| crystal | space group | case | theory | ⟨d_NN⟩ [angstrom] | slab thickness d between the centres of the outermost atoms [angstrom] | separation of the closest pair of atoms [angstrom] |
|---|---|---|---|---|---|---|
| rock-salt TiN | Fm-3m | (001) surface, 14.9 Å film | PBE | 2.089 | 12.88 | 2.002 |
| TiSiO4(100) | Cmmm | slab thickness = 12.5 Å | PBEsol | 1.781 | 12.05 | 1.679 |
| rock-salt BaTe | Fm-3m | (110) surface, 4.9 Å film | PBEsol | 3.285 | 2.413 | 3.285 |
| TiGeSi | C2/c | (001) surface, 8.7 Å film | PBE | 2.533 | 6.966 | 2.440 |
| indium aluminum antimonide InAl2Sb3 | Imm2 | (010) surface, slab thickness = 20.2 Å | r2SCAN | 2.692 | 18.54 | 2.644 |
| tetragonal SrHfO3(100) | - | slab thickness = 11.4 Å | PBEsol | 2.109 | 10.48 | 1.925 |
| yttrium scandium nitride YSc4N5 | C2/m | (100) surface, slab thickness = 18.8 Å | PBE | 2.178 | 17.32 | 2.020 |
| Ba3Al3SiGe2 | R32 | (10-10) surface, 8.7 Å film | PBE | 2.836 | 7.186 | 2.433 |